DFT results

crystal, symmetry, system, theory, result
antifluorite lithium sulfide, -, "(110) surface, slab thickness = 4.0 Å", HSE06@PBE, calculated E_g (direct) 4.365 eV
V3AsN, Cmcm, "(110) surface, 5.9 Å film", GGA-PBEsol, D(E) averaged from about 0.2 eV below to about 0.2 eV above E_F 0.856 states/eV per atom